GGA-PBEsol gives the (311) face of bcc niobium (4.0 Å film) a specific surface energy of 2.7 J/m2. In experiments on Nb (Im-3m), the mean surface energy is 2.1 J/m² (high temperature, near melting point).
LDA gives the (010) face of barium diselenide (C2/c) (9.6 Å film) a specific surface energy of 0.7 J/m2.
MACE-MPA-0 (machine-learned potential) gives the (10-10) surface of wurtzite CuCl (P63mc) (10.0 Å film) a specific surface energy of -0.1 J/m2.
r2SCAN+rVV10 gives the (001) face of Pt2Mo-type VNi2 (11.3 Å film) (remark: doubtful: it includes the strain energy of another functional's geometry) a specific surface energy of 3.3 J/m2.
GGA-PBEsol predicts that the (11-20) face of CdZnTe2 (P3m1) (11.0 Å film) has a specific surface energy of 0.2 J/m2.
LDA predicts that the (11-20) face of Sr2H3I (P-3m1) (8.5 Å film) (remark: doubtful: it includes the strain energy of another functional's geometry) has a specific surface energy of 0.5 J/m2.
PET-OMat-S (machine-learned potential) predicts that the (001) face of zinc sulfide (P42/mnm) (7.6 Å film) has a specific surface energy of 0.4 J/m2.
GGA-PBE predicts that the (110) face of HfNbC2 (P4/mmm) (6.9 Å film) has a specific surface energy of 1.5 J/m2.
GGA-PBE predicts that the (11-20) surface of PtTe (R-3m) (7.9 Å film) (remark: doubtful: it includes the strain energy of another functional's geometry) has a specific surface energy of 0.7 J/m2.
GGA-PBEsol predicts that the (0001) face of quartz (silica) (P3121) (10.9 Å film) has a specific surface energy of 2.4 J/m2. In experiments on SiO2 (quartz, P3121), the mean surface energy is 0.78 J/m² (powder).
SevenNet-l3i5 (machine-learned potential) predicts that the (010) face of HfMo (Cmmm) (12.3 Å film) has a specific surface energy of 1.1 J/m2.
r²SCAN predicts that the (001) face of Ti3CN2 (I4/mmm) (19.1 Å film) has a specific surface energy of 1.3 J/m2.
CHGNet 0.3.0+D3(BJ) (machine-learned potential) gives the (0001) surface of alpha-Ga2O3 (R-3c) (9.0 Å film) a specific surface energy of 0.9 J/m2.
SevenNet-0 (machine-learned potential) predicts that the (10-10) face of MoCrC2 (P-3m1) (4.9 Å film) has a specific surface energy of 1.6 J/m2.
LDA gives the (311) face of LiCd (Fd-3m) (7.8 Å film) a specific surface energy of 1.0 J/m2.
r2SCAN+D3(BJ) gives the (010) face of LiAsSe2 (Cc) (5.4 Å film) (remark: doubtful: it includes the strain energy of another functional's geometry) a specific surface energy of 0.2 J/m2.
EAM (force field) gives the (110) surface of Cu (Fm-3m) (8.8 Å film) a specific surface energy of 1.4 J/m2. As measured, Cu (Fm-3m) has a mean surface energy of 1.67 J/m².
GGA-PBEsol predicts that the (010) face of Mg3ZnO4 (C2/m) (4.5 Å film) has a specific surface energy of 2.2 J/m2.
r2SCAN+D3(BJ)-ATM gives the (11-20) surface of ScInN2 (P3m1) (5.3 Å film) a specific surface energy of 1.8 J/m2.
GGA-PBE predicts that the (10-10) face of AuAg (R-3m) (5.9 Å film) has a specific surface energy of 0.9 J/m2.
PBEsol+D3 gives the (11-20) face of GaAlN2 (P3m1) (6.3 Å film) (remark: doubtful: it includes the strain energy of another functional's geometry) a specific surface energy of 2.5 J/m2.
revPBE predicts that the (101) face of alpha-diplatinum silicide (9.9 Å film) has a specific surface energy of 1.3 J/m2.
PET-OMAD-S (machine-learned potential) gives the (11-20) surface of CSi3 (R3m) (6.7 Å film) a specific surface energy of 1.1 J/m2.
GGA-PBE predicts that the (100) face of In4GaAs5 (Imm2) (8.6 Å film) has a specific surface energy of 0.5 J/m2.